Simulation summary

With HSE06 hybrid DFT, we obtain for a Ni$_{Ta}$ center in Ca$_{2}$Ta$_{2}$O$_{7}$ [C2/m] (remark: further charges may be stable) a triple acceptor level (-2/-3) above E$_{v}$ of 4.78 eV and a triple acceptor level (-2/-3) below E$_{c}$ of 1.47 eV.
With r2SCAN with HSE06 band edges, we obtain for a Vac$_{F}$ center in KBOF$_{2}$ [P2$_{1}$/c] (site multiplicity 4, Wyckoff letter e, coordinates 0.49 0.65 0.07) (remark: further charges may be stable) a FWHM at 300 K of the luminescence from hole capture by a centre of charge 0 of 1.23 eV.